Calculated properties

Q: What does RPBE//rev-vdW-DF2 give for the reaction MoOCl3* + Zn* → MoOCl2* + ZnCl* on Mo(110) precovered with 14.3 Zn per nm² (1.12 nm² cell) (remark: a lower minimum lies just before the saddle)?
A: The activation energy relative to the separately adsorbed reactants is 0.10 eV.

Q: What does r²SCAN+rVV10 give for a free-standing (110) film of 8 cation layers cut from cubic (fluorite, Fm-3m) CeO2 (with 2 NH3 taken up on each face per 42 Å² cell) (remark: not checked against measurements)?
A: The average Bader charge per cation in cation layer 1 from each surface, both sides averaged is 2.33 e, the average Bader charge per cation in cation layer 2 from each surface, both sides averaged is 2.38 e, the average Bader charge per cation in cation layer 3 from each surface, both sides averaged is 2.38 e and the average Bader charge per cation in cation layer 4 from each surface, both sides averaged is 2.38 e.

Task: estimate the r²SCAN molecular dynamics result for one impact of a neutral 15 eV Ar atom on rearranged form of amorphous Al2O3 with F (incident along the normal, aimed at a point 0.1 Å from the middle of the widest gap between the top atoms, on a line that passes 0.39 Å from Al 1.4 Å below the top and 1.55 Å from O 0.9 Å below the top, slab at 0 K, depths below the host's highest atom, negative above it) (remark: one trajectory, not a mean; a learned potential made the glass).
Answer: projectile nearest-neighbour distance after 1.3 fs 3.72 angstrom, projectile nearest-neighbour distance after 8.9 fs 3.14 angstrom, projectile nearest-neighbour distance after 16.6 fs 2.58 angstrom, projectile nearest-neighbour distance after 24.5 fs 1.95 angstrom, projectile nearest-neighbour distance after 32.4 fs 1.63 angstrom and projectile nearest-neighbour distance after 44.8 fs 2.12 angstrom

Q: What does HSE06 give for the Ge_2O≡Ge• dangling bond with added SH, near the Al2O3/Ge(001) interface (0.8 Å into the Ge from interface 1, the upper (001) face of Ge against Al2O3) (remark: one site in one model; the site was built around H, so may be tight; a lower structure may be missing; not checked against measurements)?
A: The binding energy (positive if bound) relative to a free SH radical, charge 0 before and after is 2.42 eV, the binding energy (positive if bound) relative to a free SH radical, Fermi level at the VBM of Ge is 2.42 eV, the ΔEb (positive if bound) vs. free •SH, EF = (E_VBM + E_CBM)/2 of Ge is 2.18 eV and the ΔEb (positive if bound) vs. free •SH, EF = Ec of Ge is 1.85 eV.

Task: estimate the transition-state theory on HSE06-D3(BJ)//r²SCAN+rVV10 result for the etch step (*C)3Si• + CH3Cl(g) → (*C)3SiCl + CH3(g) (the dangling bond taking Cl from CH3Cl) on 4H-SiC(0001):H (1 H per top Si) (0.98 nm² cell) (remark: this method missed its lab check on barriers; on the hexagonally stacked one of this polytype's two terraces; semilocal DFT tends to lower or remove radicals' barriers).
Answer: log10(r/s⁻¹) for barrier crossing per vacant site from the gas at 1 Torr and 25 °C 4.4, log10(r/s⁻¹) for barrier crossing per vacant site from the gas at 1 Torr and 250 °C 3.9, log10(r/s⁻¹) for barrier crossing per vacant site from the gas at 1 Torr and 600 °C 3.9, log10 of the rate constant in s⁻¹ for reaction from the adsorbed state at 25 °C 9.9, log10 of the rate constant in s⁻¹ for reaction from the adsorbed state at 250 °C 10.7 and log10 of the rate constant in s⁻¹ for reaction from the adsorbed state at 600 °C 11.2

Task: estimate the PBEsol ΔSCF on r²SCAN+rVV10 geometries result for a C atom (in C4H10AlO; bonded to H, O and 2 C) of the adsorbed product of the step O-H* + AlMe2(OiPr) → O-AlMe(OiPr)* + CH4 on am-SiO2 with a surface OH concentration of 4.1 per nm² (coverage 0.69 per nm²) (remark: its lab check passed, but had no case like this; one small patch, and a learned potential made the glass; the surface is metastable, as it has a lower form; the product may have lower forms).
Answer: C 1s BE (vs. E_vac of the adsorbate-free surface, one-point calibration to experiment) 291.95 eV

Task: estimate the PBEsol on HSE06 geometries result for the F_O-Al_Si associate in hafnon (HfSiO4) (charge -1, spin 1/2, about Cs symmetry, nucleus: O with 1 Si at 1.60 Å and 2 Hf at 2.18 to 2.19 Å, 2.18 Å from the atom with the most spin, mean of 2 alike) (remark: this charge is never the stable one; the sign means little, as η is near 1).
Answer: ¹⁷O NQCC 2.41 MHz

Task: estimate the LDA result for Pca2₁ HfO2 with Mg on 6.25% and Mo on 6.25% of the cation sites (stress-free, one quasi-random Hf28Mg2Mo2O64 cell, uniform polarization reversal through the tetragonal structure) (remark: the same calculation in r2SCAN+rVV10 missed its lab check; the tetragonal structure is distorted; real films switch at far lower fields).
Answer: intrinsic Ec from the steepest slope of the path (forward) 15.7 MV/cm and Ec (intrinsic, max. path slope, backward) 16.1 MV/cm